Calculated properties

[optB88-vdW//rev-vdW-DF2] the reaction CH3CH2OH* → CH3CH2O* + H* on Ru(0001) precovered with 2.9 tmm per nm², 1.02 nm² cell, tmm: trimethylenemethane (remark: the same calculation in rev-vdW-DF2 missed its lab check on clean surfaces' barriers): activation barrier from the adsorbed reactant = 0.80 eV, reverse activation barrier from the separately adsorbed products = 1.14 eV, energy of the transition state relative to the gas-phase reactant = 0.38 eV